Q: What does HSE06 on r²SCAN geometries give for an O atom (bonded to 2 Ga and 2 Zn; 3.07 Å from the defect) at an O vacancy (charge +2; the missing O was bonded to 2 Ga and 2 Zn; nearest metals Ga at 2.2 Å, Zn at 2.4 Å, Ga at 2.4 Å, Zn at 2.7 Å and Zn at 2.8 Å) in amorphous Ga-Zn oxide (Ga:Zn = 2:1) (remark: such values missed their lab check; a learned potential made the glass)?
A: The ¹⁷O QCC (C_Q) is -1.88 MHz.

Q: What does r2SCAN give for Ga vacancy (V_Ga) near the heterojunction of pseudomorphic Al₀.₅Ga₀.₅N with GaN(0001) (depth 1.6 Å in Al₀.₅Ga₀.₅N from interface 1, GaN Ga-face (0001) contacting Al₀.₅Ga₀.₅N, bonded to 4 N) (remark: one site in one model; a metastable level in HSE06; the defect moves or rebonds away from this site; the same calculation in HSE06 missed its lab check)?
A: The energy of the +3/+2 transition level relative to the valence-band edge of GaN is 0.32 eV.

Task: estimate the DD-r²SCAN result for Si-site P paired with Zr-site La in zircon (ZrSiO₄) (global-minimum configuration found for each charge state) (remark: the supercell may bias an open shell's anisotropy; not checked against measurements).
Answer: algebraically smallest eigenvalue of P_ij, the elastic dipole tensor, in the +1 charge state with E_F at the valence-band edge (positive if the crystal expands) 23.0 eV, intermediate principal value of the elastic dipole tensor (positive = expansive) for charge state +1, Fermi level at the VBM 25.1 eV and largest principal value of the elastic dipole tensor in charge state +1 with the Fermi level at the VBM (positive for lattice expansion) 25.8 eV

Q: What does r²SCAN-D4//ωB97X-D3(BJ) give for the exit-channel complex of the gas-phase protolysis Ti(N(CH₃)₂)4 + H₂O₂ ⟶ Ti(N(CH₃)₂)3(OOH) + HN(CH₃)₂ (singlet state) (remark: not checked against measurements)?
A: The 298 K enthalpy referenced to the isolated reactants is -143.3 kJ/mol.

Task: estimate the transition-state theory on rev-vdW-DF2 with r²SCAN+rVV10's prefactor result for Ag adatom on clean wz-ZnO(101̄0), single-adatom limit (remark: the same calculation in r2SCAN+rVV10 missed its lab check on barriers).
Answer: rate constant k_hop(25 °C) per path, second easiest direction 5.7e+06 s⁻¹, rate constant k_hop(100 °C) per path, second easiest direction 6.9e+07 s⁻¹, rate constant k_hop(250 °C) per path, second easiest direction 1.2e+09 s⁻¹ and rate constant k_hop(400 °C) per path, second easiest direction 5.9e+09 s⁻¹

Q: What does HISS give for a C dangling bond (backed by three Si, a C adatom over a second-layer C) near the interface of SiO2 on the polar faces of 4H-SiC (model 2) (0.5 Å into the amorphous SiO2 from interface 1, the Si face, (0001), of 4H-SiC against SiO2, total charge 0, reaction: C• + H2 → C-H + H) (remark: one path at one site in one model; the released atom ends up bonded, not free; the same calculation in HSE06 missed its lab check)?
A: The E_TS − E_IS is 0.30 eV, the reverse barrier is 3.27 eV and the energy of the final state relative to the initial state is -2.96 eV.

Q: What does r²SCAN-D4/SMD//B3LYP-D4 give for F⁻-induced cleavage of the Si-C bond of SiF₃-CH₂F in water (cluster model of an as-deposited or plasma-treated low-k film) (3 additional explicit H₂O, etchant at 1 mol L⁻¹, associative reaction path) (remark: this method missed its lab check)?
A: The relative free energy ΔG of the adduct IM1 at 25 °C (separated reactants taken as zero) is -36.6 kJ/mol, the free energy of the second transition state (formation of the Si–O bond) relative to the isolated reactants at 25 °C is -17.2 kJ/mol, the Gibbs free energy of the second intermediate (adduct) relative to the separated reactants at 25 °C is -25.8 kJ/mol, the TS3 Gibbs energy relative to the separated reactants at 25 °C (Si-C breaks, H transfers) is 69.4 kJ/mol and the Gibbs free energy change from the separated reactants to the product complex at 25 °C is -143.7 kJ/mol.

Task: estimate the r2SCAN result for an O vacancy near the interface of amorphous Al2O3 on β-Ga2O3(-201) (3.1 Å into the amorphous Al2O3 from interface 1, at a site bonded to 3 Al) (remark: one site in one model; one charge is only metastable; the same calculation in HSE06 missed its lab check).
Answer: (+1/0) charge transition level above the VBM of β-Ga₂O₃ 3.48 eV

Task: estimate the HSE06 result for F_i defect in amorphous In-Ga oxide, cation ratio In:Ga = 2:1 (mean over 4 sites with 1 In + 1 Ga around the defect's anion, Fermi level at the conduction band minimum, against ½F2) (remark: a learned potential made the glass; not checked against measurements).
Answer: ΔE_f (charge -1) -2.72 eV

Task: estimate the LDA result for cation-deficient wurtzite AlN with 2.08% of cation sites vacant to compensate Hf on 6.25% of cation sites ((0001) film with ε_xx = ε_yy = +3% in the film plane, one Al₄₄Hf₃N₄₈ SQS supercell, all dipoles reversed together via the layered hexagonal structure) (remark: the same calculation in r2SCAN+rVV10 missed its lab check; real films switch at far lower fields).
Answer: intrinsic coercive field from the maximum slope of the switching path, forward 14.1 MV/cm and homogeneous-switching coercive field from the path's steepest slope, backward 14.2 MV/cm

Task: estimate the r2SCAN result for K_i in amorphous TeO₂ (charge state q = +1, arithmetic mean over cells) (remark: a learned potential made the glass).
Answer: q_Bader(K) at the migration saddle 0.83 e, total magnetization at the diffusion saddle point 0.0 Bohr magnetons, nearest-neighbour distance of K at the migration saddle point 2.47 Å and network deformation energy of the glass in the activated state of the diffusion hop 1.79 eV

Task: estimate the PBE0-D3(BJ)//ωB97X-D3(BJ) result for the gas-phase formation of NbH₃F₂ and SiH₃F from NbH₂F₃ and SiH₄ via ligand exchange (remark: not checked against measurements).
Answer: molar reaction enthalpy Δ_rH at T = 298 K 4.6 kJ/mol